{"formula": "sodium strontium arsenide (NaSrAs)", "sg": "F-43m", "xc": "DFT (PBEsol)", "m_e* [m₀]": 0.17}
{"formula": "tin germanide (Sn5Ge3)", "sg": "P1", "xc": "DFT (PBEsol)", "crystallographic density D_x [g/cm^3]": 6.342, "mean nearest-neighbor separation [angstrom]": 2.638, "a-axis lattice constant [angstrom]": 6.292, "length of lattice vector b [angstrom]": 6.579, "lattice constant c [angstrom]": 6.582, "avg. NN distance at the Sn site (4 neighbors) [angstrom]": 2.799}
{"formula": "In2Ga2STe3", "sg": "Pm", "xc": "HSE06+D3(BJ)", "atomic volume [Å^3/atom]": 29.1}
{"formula": "L12 Pd3Ti", "case": "ε = +3% along [111], all other strain components zero", "xc": "WC", "remark": "doubtful: the average over energy may be far from the value at the Fermi level itself, and can even change the other way", "average DOS within approximately ±0.2 eV of the Fermi level [states/eV per atom]": 0.647, "average Fermi velocity [10⁵ m/s]": 1.930}